Calculated properties

Q: What does r2SCAN + SOC give for TaNiTe₅ (Cmcm) (remark: The undoped crystal's own electrons and holes change the coefficient by 10 μV/K or more up to 10²¹ per cm³ at 300 K, up to 10²¹ at 600 K and up to 10²¹ at 900 K, and the second set's often at heavier doping and lower temperature too. Those values, of which some even have their sign reversed, hang on the overlap, and on giving electrons and holes the same relaxation time. r2SCAN can close a real gap. HSE06 gives these bands no gap)?
A: The thermoelectric power of the undoped crystal parallel to the a axis at room temperature is 1 μV K⁻¹.

Task: estimate the r2SCAN + SOC result for PdSnS3 (C2/m) (remark: The undoped crystal's own electrons and holes change the coefficient by 10 μV/K or more up to 10¹⁸ per cm³ at 900 K, and the second set's often at heavier doping and lower temperature too. Those values hang on the gap, and on giving electrons and holes the same relaxation time. r2SCAN usually makes a gap too narrow. HSE06 gives these bands a gap of 1.97 eV).
Answer: intrinsic S at T = 600 K along the principal axis with the smallest σ 68 μV K⁻¹ and intrinsic S at T = 900 K along the principal axis with the smallest σ 110 μV K⁻¹

Q: What does r2SCAN + SOC give for Ge₃As₂P (C2/m) (remark: The undoped crystal's own electrons and holes change the coefficient by 10 μV/K or more up to 10¹⁸ per cm³ at 600 K and up to 10¹⁹ at 900 K, and the second set's often at heavier doping and lower temperature too. Those values hang on the gap, and on giving electrons and holes the same relaxation time. r2SCAN usually makes a gap too narrow. HSE06 gives these bands a gap of 0.98 eV)?
A: The intrinsic S at room temperature along the principal axis with the smallest σ is -1067 μV K⁻¹.

Task: estimate the r2SCAN + SOC result for CaMg5Bi4 (P-3m1) (remark: The undoped crystal's own electrons and holes change the coefficient by 10 μV/K or more up to 10¹⁹ per cm³ at 300 K, up to 10²⁰ at 600 K and up to 10²⁰ at 900 K, and the second set's often at heavier doping and lower temperature too. Those values, of which some even have their sign reversed, hang on the gap, and on giving electrons and holes the same relaxation time. r2SCAN usually makes a gap too narrow. HSE06 gives these bands no gap).
Answer: c-axis Seebeck coefficient α_c (undoped, T = 900 K) 86 μV K⁻¹

Task: estimate the r2SCAN + SOC result for BiSb₃Te₃S₃ (Cm) (remark: The undoped crystal's own electrons and holes change the coefficient by 10 μV/K or more up to 10¹⁸ per cm³ at 300 K, up to 10¹⁹ at 600 K and up to 10¹⁹ at 900 K, and the second set's often at heavier doping and lower temperature too. Those values hang on the gap, and on giving electrons and holes the same relaxation time. r2SCAN usually makes a gap too narrow. HSE06 gives these bands a gap of 0.27 eV).
Answer: intrinsic S at 900 K -16 μV K⁻¹

Q: What does HSE06 + SOC give for Ca₃Pb (Pm3̄m)?
A: The intrinsic S at room temperature is -19 μV K⁻¹, the intrinsic S at 600 K is -40 μV K⁻¹ and the intrinsic S at 900 K is -58 μV K⁻¹.

Task: estimate the HSE06 + SOC result for BiScS₃ (R3c).
Answer: intrinsic S at 900 K 107 μV K⁻¹

Task: estimate the HSE06 + SOC result for BaAuSe₃ (P2₁/m).
Answer: Seebeck coefficient α (undoped, direction of maximum σ, T = 300 K) 0 μV K⁻¹

Q: What does HSE06 + SOC give for BaPd2S4 (P21/m)?
A: The Seebeck coefficient α (undoped, direction of maximum σ, T = 900 K) is -541 μV K⁻¹, the intrinsic S at T = 900 K along the principal axis with the second-largest σ is -476 μV K⁻¹ and the intrinsic S at T = 900 K along the principal axis with the smallest σ is -351 μV K⁻¹.

Task: estimate the HSE06 + SOC result for SnNS (P21/c).
Answer: intrinsic S at 900 K -21 μV K⁻¹

Q: What does r2SCAN + SOC give for Ni₂W(CN)₈ (I4/mcm) (remark: The undoped crystal's own electrons and holes change the coefficient by 10 μV/K or more up to 10¹⁸ per cm³ at 900 K, and the second set's often at heavier doping and lower temperature too. Those values hang on the gap, and on giving electrons and holes the same relaxation time. r2SCAN usually makes a gap too narrow)?
A: The thermoelectric power of the undoped crystal parallel to the a axis at 900 K is 151 μV K⁻¹.

Q: What does HSE06 + SOC give for La₃Si₃Cl₂ (C2/m)?
A: The intrinsic S at room temperature is -2 μV K⁻¹, the intrinsic S at 600 K is -10 μV K⁻¹ and the intrinsic S at 900 K is -19 μV K⁻¹.

Q: What does r2SCAN + SOC give for Sr2CuZn2P3 (P63/mmc) (remark: The undoped crystal's own electrons and holes change the coefficient by 10 μV/K or more up to 10¹⁹ per cm³ at 600 K and up to 10²⁰ at 900 K, and the second set's often at heavier doping and lower temperature too. Those values hang on the gap, and on giving electrons and holes the same relaxation time. r2SCAN usually makes a gap too narrow. HSE06 gives these bands a gap of 0.81 eV)?
A: The c-axis Seebeck coefficient α_c (undoped, T = 300 K) is -694 μV K⁻¹ and the c-axis Seebeck coefficient α_c (undoped, T = 600 K) is -468 μV K⁻¹.

Task: estimate the r2SCAN + SOC result for IrGa₂ (Cmcm) (remark: The undoped crystal's own electrons and holes change the coefficient by 10 μV/K or more up to 10²¹ per cm³ at 300 K, up to 10²¹ at 600 K and up to 10²¹ at 900 K, and the second set's often at heavier doping and lower temperature too. Those values hang on the overlap, and on giving electrons and holes the same relaxation time. HSE06 gives these bands no gap).
Answer: thermoelectric power of the undoped crystal parallel to the a axis at 900 K 2 μV K⁻¹, undoped thermopower at room temperature with ∇T along b 7 μV K⁻¹ and undoped thermopower at 900 K with ∇T along b 18 μV K⁻¹

Q: What does HSE06 + SOC give for AgScSeS (R3m)?
A: The thermoelectric power of the undoped crystal parallel to the a axis at 900 K is 20 μV K⁻¹ and the c-axis Seebeck coefficient α_c (undoped, T = 900 K) is 69 μV K⁻¹.

Task: estimate the r2SCAN + SOC result for TeSe (P1) (remark: The undoped crystal's own electrons and holes change the coefficient by 10 μV/K or more up to 10¹⁸ per cm³ at 600 K and up to 10¹⁹ at 900 K, and the second set's often at heavier doping and lower temperature too. Those values hang on the gap, and on giving electrons and holes the same relaxation time. r2SCAN usually makes a gap too narrow. HSE06 gives these bands a gap of 0.86 eV).
Answer: Seebeck coefficient α (undoped, direction of maximum σ, T = 300 K) -114 μV K⁻¹, Seebeck coefficient α (undoped, direction of maximum σ, T = 600 K) 51 μV K⁻¹ and intrinsic S at T = 900 K along the principal axis with the second-largest σ 17 μV K⁻¹